We ran r²SCAN on a dilute Cu solute in LiMg2Ga (Fm-3m) (remark: it replaces Ga; with a chemical potential of -0.6 eV for the replaced atom) and found that its heat of solution from its element is -0.39 eV.
When dilute Si-site B in Ti8GeSi7 (P-1) is calculated with r²SCAN (remark: with a chemical potential of -0.27 eV for the replaced atom), the heat of solution from its element is 0.25 eV.
We ran r²SCAN on a dilute Au solute in Nb3Si2 (P4/mbm) (remark: it replaces Nb; with a chemical potential of -1.0 eV for the replaced atom) and found that its heat of solution from its element is -0.04 eV.
When a dilute Mg solute in Li15Pd4 (I-43d) is calculated with r²SCAN (remark: it replaces Li; with a chemical potential of -0.05 eV for the replaced atom), the heat of solution from its element is -0.31 eV.
We ran r²SCAN on a dilute Ga solute in YB6 (Pm-3m) (remark: it replaces Y; with a chemical potential of -3.23 eV for the replaced atom) and found that its heat of solution from its element is 0.66 eV.
We ran r²SCAN on a dilute Mn solute in tau-Ta2Ni21B6 (remark: it replaces Ni; with a chemical potential of -0.09 eV for the replaced atom) and found that its heat of solution from its element is -0.88 eV.
We ran r2SCAN+rVV10 on a dilute Cu solute in B1 PrAs (remark: it replaces As; with a chemical potential of -3.55 eV for the replaced atom) and found that its heat of solution from its element is 0.15 eV.
We ran r²SCAN on a dilute Ru solute in SrCuSn2 (Cmcm) (remark: it replaces Cu; with a chemical potential of -0.06 eV for the replaced atom) and found that its heat of solution from its element is 0.19 eV.
We ran r²SCAN on a dilute Cu solute in Co2Al5 (P63/mmc) (remark: it replaces Co; with a chemical potential of -1.24 eV for the replaced atom) and found that its heat of solution from its element is -0.20 eV.
When a dilute Nb solute on Sn's site in alpha-SnO (P4/nmm) is calculated with r2SCAN+rVV10 (remark: with a chemical potential of 0.0 eV for the replaced atom), the heat of solution from its element is 0.42 eV.
We ran r²SCAN on a dilute P solute in Cu2GeS3 (Imm2) (remark: it replaces S; with a chemical potential of -0.6 eV for the replaced atom) and found that its heat of solution from its element is -0.24 eV.
When a dilute Ti solute on Ta's site in rock-salt TaC (Fm-3m) is calculated with r²SCAN (remark: with a chemical potential of -1.38 eV for the replaced atom), the heat of solution from its element is -2.44 eV.
We ran r²SCAN on a dilute P solute in LiTbGe (P-62m) (remark: it replaces Ge; with a chemical potential of -2.46 eV for the replaced atom) and found that its heat of solution from its element is -3.68 eV.
When a dilute Cu solute in Hf2PdSb3 (P-4m2) is calculated with r²SCAN (remark: it replaces Pd; with a chemical potential of -1.09 eV for the replaced atom), the heat of solution from its element is -0.30 eV.
When a dilute Cu solute in TaW7 (Im-3m) is calculated with r²SCAN (remark: it replaces W; with a chemical potential of 0.0 eV for the replaced atom), the heat of solution from its element is 1.88 eV.
When a dilute Ti solute in NbAs (I41md) is calculated with r²SCAN (remark: it replaces Nb; with a chemical potential of -1.35 eV for the replaced atom), the heat of solution from its element is -1.59 eV.
We ran r²SCAN on a dilute Sb solute in η-AuSn4 (Ccce) (remark: it replaces Sn; with a chemical potential of 0.0 eV for the replaced atom) and found that its heat of solution from its element is 0.16 eV.
We ran r²SCAN on dilute Ta-site Mg in δ-TaN (remark: with a chemical potential of -0.6 eV for the replaced atom) and found that its heat of solution from its element is -2.63 eV.
We ran r²SCAN on a dilute Si solute in CaRuO3 (Pnma) (remark: it replaces Ru; with a chemical potential of -1.4 eV for the replaced atom) and found that its heat of solution from its element is -5.79 eV.
We ran r²SCAN on a dilute Sb solute in Au (remark: it replaces Au) and found that its heat of solution from its element is 0.57 eV, its heat of solution at saturation is 0.66 eV, its change of volume is 7.2 Å³ per solute atom and its strongest binding with a neighbouring vacancy is 0.21 eV.
When dilute Ta-site Sr in hexagonal TaB2 is calculated with r²SCAN (remark: with a chemical potential of -1.32 eV for the replaced atom), the heat of solution from its element is 1.81 eV.
When a dilute As solute in Hf2AlSi2 (Immm) is calculated with r²SCAN (remark: it replaces Si; with a chemical potential of 0.0 eV for the replaced atom), the heat of solution from its element is 0.54 eV.
We ran r²SCAN on a dilute Ir solute in L10 FePt (P4/mmm) (remark: it replaces Pt; with a chemical potential of -0.61 eV for the replaced atom) and found that its heat of solution from its element is 0.02 eV.
We ran r²SCAN on a dilute Sb solute in L12 Mn3Ge (remark: it replaces Ge; with a chemical potential of -0.48 eV for the replaced atom) and found that its heat of solution from its element is -0.02 eV.